Simulation summary

Within MS0, the (100) surface of Si2C (I-4m2) (8.1 Å film) is found to have a theoretical band-gap energy of 0.0 eV.
Within DFT-r2SCAN, a neutral missing Ti atom (v_Ti) (site 1 of 2) in Ti₈AlC₄ (I4/m, tetragonal) (26-atom simulation cell, with respect to the elemental phases) is found to have a defect formation enthalpy ΔHf of 4.5 eV.
Within MS-B86bl, a Mn substitutional on Mo (Mn_Mo) (site 1 of 3) in ordered W₀.₁₂₅Mo₀.₈₇₅ (R3̄m, rhombohedral) (site fraction 1/28) is found to have a DOS within ~0.4 eV of EF of 0.609 states/eV per atom, a spin polarisation in the vicinity of the Fermi level of 7.08 %, a net spin magnetic moment per cell of 3.306 μ_B and a largest local magnetic moment (spin contribution) of 3.212 μ_B.
Al substituting for Sn in PbSnS2 (R-3m) (1 in 7) was studied in MS-PBEl (remark: doubtful: it includes the strain energy of another functional's geometry), where its ΔE_sub equals -0.4 eV.